DFT results

With rev-vdW-DF2, we obtain for the reaction Si2H6* → 2 SiH3* on Ni/Si-terminated NiSi(111) precovered with 0.6 iPr-dad per nm² (1.54 nm² cell, iPr-dad: 1,4-diisopropyl-1,4-diazabutadiene) (remark: this method missed its lab check on clean surfaces' barriers) a reverse reaction barrier with respect to separately adsorbed products of 1.92 eV and a transition-state energy relative to the gas-phase reactant of -0.02 eV. With TASK, we obtain for N-decorated O vacancy near the interface of amorphous HfO₂ on amorphous In₃GaZn₂O₈ (6.4 Å into the amorphous In3GaZn2O8 from interface 1) (remark: one site in one model; shallow levels aren't counted; the defect moves or rebonds away from this site; includes a wider rearrangement of the stack; a more oxidized form may be more stable; its depth differs with its charge) a stable defect charge at E_F − E_V = 0, with E_V that of a-In₃GaZn₂O₈ of 5 e. Calculations on the etch step (*N)2SiF2 + H2O(g) → (*N)SiF2(OH) + *NH (H2O breaking the Si-N back bond; once the site has reacted with 1 HF) on β-Si₃N₄(10-10) with 4.5 × 10¹⁴ NH₂/cm² and 4.5 × 10¹⁴ NH/cm² (1.32 nm² cell) with transition-state theory on HSE06-D3(BJ)//r2SCAN+rVV10 (remark: r2SCAN+rVV10 missed its lab check on barriers; a lower path may exist) yield a log10 of the forward rate per vacant site (s⁻¹) from the gas at a reactant partial pressure of 1 Torr and 250 °C of -11.3, a log10 of the forward rate per vacant site (s⁻¹) from the gas at a reactant partial pressure of 1 Torr and 600 °C of -6.0, a log₁₀[k(25 °C)/s⁻¹] for reaction from the adsorbed complex of -21.5, a log₁₀[k(250 °C)/s⁻¹] for reaction from the adsorbed complex of -7.3 and a log₁₀[k(600 °C)/s⁻¹] for reaction from the adsorbed complex of 0.2. Calculations on an O atom (bonded to 1 In and 3 Zn; 2.79 Å from the defect) at an O vacancy holding one H (charge -1; as H on metal; the missing O was bonded to 2 In and 1 Zn; nearest metals Zn at 1.9 Å, In at 2.1 Å, In at 2.2 Å, Zn at 2.6 Å and Zn at 2.9 Å) in amorphous In-Zn oxide (In:Zn = 1:3) with LAK on r2SCAN geometries (remark: such values missed their lab check; a learned potential made the glass; it may ionize in a larger cell; metals trap two of the electrons, and in HSE06 such forms are almost never as stable as charge +1) yield an oxygen-17 quadrupolar coupling C_Q of 2.82 MHz.